Computed values

Compound & Space group & System & Method & Remark & Surface energy [J/m2] \\
\hline
(0001) rhombohedral BeAl$_2$C$_2$ surface & #160 & - & r²SCAN & may be polar & 1.56 \\
(001) monoclinic U$_3$Hf$_5$C$_8$ surface & #12 & - & r²SCAN & - & 1.03 \\
(310) monoclinic Tl$_2$GeO$_3$ surface & #15 & - & r²SCAN & perhaps lowered by a distortion & 0.24 \\
(310) cubic MnCo surface & #221 & - & r²SCAN & - & 2.33 \\
(021) orthorhombic Sc$_2$ZrTaReOs$_3$ surface & #25 & - & r²SCAN & - & 2.82 \\
(120) orthorhombic Cu$_3$AsS$_4$ surface & #31 & - & r²SCAN & - & 0.28 \\
BaLaCuThS5 & Fmmm & (111) surface & r²SCAN & may be polar & 0.76 \\
NiGa16Sn7O40 & Pmm2 & (021) surface, no spin & r²SCAN & - & 0.97 \\
(10$\bar{1}$1) trigonal CdTe$_3$ surface & #164 & - & r²SCAN+D4 & perhaps lowered by a distortion & 0.06 \\
(010) monoclinic NaLa$_2$SbO$_6$ surface & #14 & - & r²SCAN+U & - & 1.14 \\
(20$\bar{2}$1) hexagonal Mo$_2$GaN surface & #194 & - & r²SCAN & perhaps lowered by a distortion & 1.51 \\
(100) orthorhombic CaSn$_2$O$_5$ surface & #63 & - & r²SCAN & - & 0.82 \\
Cd6ZnSb2Te4 & C2 & (11-2) surface & r²SCAN+rVV10 & perhaps lowered by a distortion & 0.47 \\
(310) orthorhombic MgW$_2$N$_4$ surface & #58 & - & r²SCAN & - & 1.13 \\
(001) triclinic (VO)$_2$(SO$_4$)$_2$·H$_2$O surface & #2 & - & r²SCAN+U+rVV10 & may be polar & 0.69 \\
GaAl3Sb3As & Pmn21 & (010) surface & r²SCAN+rVV10 & - & 0.69 \\
(10$\bar{1}$) triclinic SrHf$_{15}$O$_{31}$ surface & #1 & - & r²SCAN & - & 1.25 \\
K2InGaSeS3 & C2/c & (11-2) surface & r²SCAN & - & 0.38 \\
Ta4NbRe5 & Pm & (001) surface & r²SCAN & - & 3.25 \\
(100) monoclinic Cu$_{15}$O$_{16}$ surface & #12 & - & r²SCAN & - & 0.22 \\
(20$\bar{1}$) monoclinic BiAuO$_2$ surface & #15 & - & r²SCAN & perhaps lowered by a distortion & 0.40 \\
InAs3O9 & P-6c2 & (11-20) surface & r²SCAN & - & 0.88 \\
(111) triclinic Hf$_7$RuO$_{16}$ surface & #1 & - & r²SCAN & may be polar & 1.37 \\
(210) cubic Sr$_4$SiP$_4$ surface & #218 & - & r²SCAN+rVV10 & may be polar & 0.94 \\